Simulation summary

Q: What does r2SCAN meta-GGA give for LaNiGeSi (space group Cmcm)?
A: The energy of formation is -0.9 eV per atom.

Task: estimate the r2SCAN meta-GGA result for the 119Sn Mössbauer spectrum of Cu5Sn2S7 (space group C2).
Answer: isomer shift against CaSnO3 or SnO2 (Sn) 1.72 mm/s, quadrupole splitting (Sn) -0.76 mm/s, field gradient Vzz (Sn) 9.14 ×10²¹ V/m² and field gradient's asymmetry (Sn) 0.05

Q: What does r2SCAN meta-GGA give for Cu₂MnGaSe₄ (space group I4̄2m)?
A: The calculated whole band gap of the insulating spin is 1.48 eV.

Q: What does r²SCAN+U give for Ba₂PrUO₆ (space group I4/m)?
A: The sizes of spin moments without 4f moments (with spin-orbit coupling, U) is 0.89 μB.

Q: What does r²SCAN+rVV10 give for AuNp₂I₈ (space group P1̄)?
A: The magnetisation is 0.18 T and the spin polarisation at Fermi level is 100 %.

Task: estimate the r2SCAN meta-GGA result for Rh4Zn3In (space group R-3m).
Answer: reflectance (450 nm) 52 %, reflectance (550 nm) 53 %, reflectance (633 nm) 49 % and reflectance (650 nm) 49 %

Q: What does r²SCAN+rVV10 give for BaSrMnSe₃ (space group Cmcm)?
A: The mean electron mass is 0.59 electron masses.

Task: estimate the r2SCAN meta-GGA result for Mg₂CdP₂ (space group P3m1).
Answer: distance to the next valence band 0.06 eV

Task: estimate the r2SCAN meta-GGA result for Pd8PtAs2 (space group C2/m).
Answer: resistivity times mean free path along worst axis 18.7 ×10⁻¹⁶ Ω m²

Q: What does r²SCAN+rVV10 give for C18H14O4S3 (space group P21)?
A: The energy of formation is -0.1 eV per atom.

Task: estimate the r²SCAN+rVV10 result for C₆H₄KNO₃ (space group P2₁/c).
Answer: energy above hull 417 meV/atom, cohesive energy 5.01 eV/atom and density 1.84 g/cm³

Q: What does r²SCAN+U give for ZnMn2F6 (space group P42/mnm)?
A: The mean Bader basin volume (Zn) is 8.7 Å³, the mean Bader basin volume (Mn) is 10.1 Å³ and the mean Bader basin volume (F) is 14.1 Å³.

Q: What does r2SCAN meta-GGA give for CrTiN₂ (space group R3̄m)?
A: The interband ε2 (3 eV) is 10 and the interband ε2 (5 eV) is 8.3.

Q: What does r²SCAN+rVV10 give for La₆IrP₂S₃ (space group C2/m)?
A: The nearest neighbours (La–Ir) is 2.87 Å, the nearest neighbours (La–P) is 2.94 Å and the nearest neighbours (La–S) is 3.00 Å.

Task: estimate the r2SCAN meta-GGA result for TiFe₅ (space group Cmmm).
Answer: permittivity at 633 nm (ε1) 2.4 and permittivity at 633 nm (ε2) 24

Task: estimate the r²SCAN+rVV10 result for C₁₅H₁₅CuN₂O₆P (space group P1̄).
Answer: net moment 0.0 μB per atom

Task: estimate the r²SCAN+U result for YCrTiO₆ (space group Cc).
Answer: energy of formation -2.9 eV per atom

Q: What does r2SCAN meta-GGA give for MgAgGa₁₄ (space group P4/mmm)?
A: The volume is 18 Å³ per atom.

Q: What does r²SCAN+U give for LiCuRhF₆ (space group C2/c)?
A: The energy of formation is -2.1 eV per atom.

Q: What does r²SCAN+rVV10 give for Cs₃As₂Cl₉ (space group P3̄m1)?
A: The bulk over shear modulus is 1.64, the longitudinal sound speed is 3.00 km/s, the transverse sound speed is 1.74 km/s, the mean sound speed is 1.93 km/s, the Debye temperature is 186 K and the minimum lattice thermal conductivity is 0.38 W/(m K).

Task: estimate the r2SCAN meta-GGA result for Sr₂PdAuN (space group P4/mmm).
Answer: states at the Fermi level per eV per atom of its element (Sr 4d) 0.36, states at the Fermi level per eV per atom of its element (Pd 4d) 0.47, states at the Fermi level per eV per atom of its element (Au 5d) 0.016 and states at the Fermi level per eV per atom of its element (N 2p) 0.53

Task: estimate the r2SCAN meta-GGA result for Ru6GaAl5 (space group Immm).
Answer: elastic constant (C44) 136 GPa, elastic constant (C55) 90.9 GPa and elastic constant (C66) 136 GPa

Task: estimate the r²SCAN+U+rVV10 result for PbMn3Br8 (space group R-3m).
Answer: nearest neighbours (Mn–Br) 2.71 Å and nearest neighbours (Pb–Br) 2.96 Å

Q: What does r2SCAN meta-GGA give for Pt2Cu3Ga8 (space group Cmmm)?
A: The energy of formation is -0.3 eV per atom.

Task: estimate the r²SCAN+SOC result for CsSH (space group I4/m).
Answer: valence spin splitting 0.00 meV, valence spin splitting coefficient α 0.00 eV Å, conduction spin splitting 0.00 meV and conduction spin splitting coefficient α 0.00 eV Å

Q: What does r²SCAN+U+rVV10 give for K2VCl6 (space group Pnnm)?
A: The mean electron mass is 2.30 electron masses.

Task: estimate the r²SCAN+U result for BiCuIrO5 (space group P-1).
Answer: energy of formation -1.0 eV per atom

Task: estimate the r2SCAN meta-GGA result for Cr₂IrAl₂B₂ (space group Cmmm).
Answer: field gradient Vzz (Cr) 1.48 ×10²¹ V/m², field gradient's asymmetry (Cr) 0.56, quadrupole coupling size (Cr) 5.38 MHz, highest NQR line (Cr) 2.83 MHz, field gradient Vzz (Al) -0.41 ×10²¹ V/m² and field gradient's asymmetry (Al) 0.43

Q: What does r2SCAN meta-GGA give for 6H-perovskite Ba₃TiIr₂O₉?
A: The mean Bader charge (Ba) is 1.61 e, the mean Bader charge (Ti) is 2.29 e, the mean Bader charge (Ir) is 1.69 e and the mean Bader charge (O) is -1.17 e.

Q: What does r2SCAN meta-GGA give for LaZnAl3 (space group I-4m2)?
A: The bulk modulus is 74 GPa.

Task: estimate the r2SCAN meta-GGA result for Ba₃TiNb₄O₁₅ (space group Pc).
Answer: field gradient Vzz (Ti) 3.56 ×10²¹ V/m², field gradient's asymmetry (Ti) 0.55, quadrupole coupling size (Ti) 21.3 MHz and highest NQR line (Ti) 4.42 MHz

Task: estimate the r2SCAN meta-GGA result for BaAgZn (space group P6̄m2).
Answer: unscreened plasma energy of free electrons 4.77 eV, least unscreened plasma energy over polarisations 3.95 eV, lowest plasmon 7.44 eV, plasmonic quality −ε1/ε2 at 633 nm 1.2, sunlight absorbed by an opaque piece 31 % and daylight through a 10 nm film 43 %